the MnP-type NiSi(010) / 7 atomic planes of N-terminated rock-salt TiN(111) / MnP-type NiSi(010) junction, listed from the bottom up, matched at 4:15:4 surface cells, strained by up to 3.7%, each crystal's close-packed rows turned from the last one's by 5° then 5°
functional: RPBE
remark: the same calculation in r2SCAN missed its lab check; an idealized interface
work of adhesion (between the TiN and the upper NiSi): 1.77 J/m²

fcc Ir(111)/TiN(111)/fcc Ir(111) junction with 7 atomic layers of N-terminated rock-salt TiN, films in order from the bottom, supercell of 16/13/16 surface cells, strained ≤ 0.5% to match, close-packed rows of each film at 14° then 14° to those of the film below, lower and upper leads as twin variants
functional: PBEsol
remark: the same calculation in r2SCAN missed its lab check; an idealized interface; a lower structure may exist
work of adhesion (between the lower Ir and the TiN): 2.23 J/m²
work of adhesion (between the TiN and the upper Ir): 2.19 J/m²

bcc Nb(110) / bcc Mo(110) junction, from bottom to top, strain no more than 2.4%, close-packed rows aligned
functional: r²SCAN
remark: this method missed its lab check; an idealized interface
work of adhesion (between the lower Nb and the upper Mo): 5.58 J/m²

fcc Cu(111) / bcc Mo(001) junction, bottom-to-top order, 9:5 surface-cell match, maximum strain 1.1%, 16° twist between close-packed rows of successive crystals
functional: RPBE
remark: the same calculation in r2SCAN missed its lab check; an idealized interface
work of adhesion (between the lower Cu and the upper Mo): 2.63 J/m²

coincidence interface of Mo(110) with N-terminated WC-type TaN(0001), lattices matched 15:14 by surface cells, in-plane rotation 0.4°, TaN lattice strained to fit by 1.4% and -0.7%
functional: r²SCAN
remark: this method missed its lab check; an idealized interface; its electronic or magnetic state is unsure; the parted face is only metastable
work of adhesion: 5.22 J/m²
work of separation (each face keeping its interfacial atoms): 5.68 J/m²

CsCl-type NiAl(110) / Al-terminated θ-CuAl2(110) junction, stack given from the bottom up, 7/4 in-plane cell matching, maximum strain 2.6%, parallel close-packed rows
functional: r²SCAN
remark: this method missed its lab check; an idealized interface; a lower structure may exist
work of adhesion (between the lower NiAl and the upper CuAl2): 2.36 J/m²

fcc Ir(111)/TaN(111)/fcc Ir(111) junction with 7 atomic layers of Ta-terminated rock-salt TaN, films in order from the bottom, supercell of 4/3/4 surface cells, strained ≤ 0.7% to match, close-packed rows of each film at 30° then 30° to those of the film below, lower and upper leads as twin variants
functional: RPBE
remark: the same calculation in r2SCAN missed its lab check; an idealized interface
work of adhesion (between the TaN and the upper Ir): 5.33 J/m²

coincidence interface of RuAl(110) with Ti(0001), domain matching at 10:18 surface unit cells, 5.3° twist, Ti carrying strains of -2.2% and -4.2%
functional: r2SCAN+rVV10
remark: the same calculation in r2SCAN missed its lab check; an idealized interface; the partner is strained, as a thick film wouldn't be
work of adhesion: 5.32 J/m²

coincidence interface of IrAl(110) with Ta-terminated WC-type TaN(0001), lattices matched 9:16 by surface cells, in-plane rotation 5.9°, TaN lattice strained to fit by -0.4% and -4.2%
functional: r2SCAN+rVV10
remark: the same calculation in r2SCAN missed its lab check; an idealized interface; the partner is strained, as a thick film wouldn't be; its electronic or magnetic state is unsure
work of adhesion: 5.39 J/m²

the N-terminated rock-salt TiN(111) / bcc Mo(110) junction, listed from the bottom up, matched at 9:10 surface cells, strained by up to 0.7%, close-packed rows parallel
functional: RPBE
remark: the same calculation in r2SCAN missed its lab check; an idealized interface
work of adhesion (between the lower TiN and the upper Mo): 3.86 J/m²

hcp Ru(0001) / 4 atomic planes of CsCl-type NiAl(110) / hcp Ru(0001) junction, listed bottom to top, 13:7:13 surface-cell match, strain ≤ 1.5%, close-packed rows parallel
functional: RPBE
remark: the same calculation in r2SCAN missed its lab check; an idealized interface
work of adhesion (between the NiAl and the upper Ru): 3.42 J/m²

the Ta-terminated rock-salt TaN(111) / CsCl-type NiAl(110) junction, listed from the bottom up, matched at 11:8 surface cells, strained by up to 1.8%, each crystal's close-packed rows turned from the last one's by 8°
functional: RPBE
remark: the same calculation in r2SCAN missed its lab check; an idealized interface
work of adhesion (between the lower TaN and the upper NiAl): 3.44 J/m²

Si-terminated fluorite CoSi2(111) / MnP-type NiSi(010) junction, bottom-to-top order, 9:4 surface-cell match, maximum strain 2.3%, 14° twist between close-packed rows of successive crystals
functional: r²SCAN
remark: this method missed its lab check; an idealized interface
work of adhesion (between the lower CoSi2 and the upper NiSi): 2.56 J/m²

hcp Ru(0001) / 2 atomic planes of bcc Ta(110) / hcp Ru(0001) junction, lowest layer named first, shared in-plane supercell holding 11:9:11 surface cells, peak strain 0.1%, angle between close-packed rows across the lower interface 5°, across the upper 5°
functional: r²SCAN
remark: this method missed its lab check; an idealized interface
work of adhesion (between the Ta and the upper Ru): 5.47 J/m²

the coincidence interface of Cu(111) with Ta-terminated WC-type TaN(0001), matched at 4:3 surface cells, rotated by 30°, TaN strained by -0.6% and -0.6%
functional: r²SCAN
remark: this method missed its lab check; an idealized interface
work of adhesion: 3.86 J/m²

fcc copper (111) junction with a 2-atomic-plane hcp ruthenium (0001) liner, listed from the bottom up, coherent, strained by up to 6.5%, close-packed rows parallel, the two leads aligned
functional: RPBE
remark: the same calculation in r2SCAN missed its lab check; an idealized interface; a layer is distorted or partly rebuilt
work of adhesion (between the Ru and the upper Cu): 2.75 J/m²